Within HSE06, the francium thallium yttrium telluride FrTlY₂Te₄ [P2/m] is found to have a theoretical lowest direct bandgap of 2.04 eV.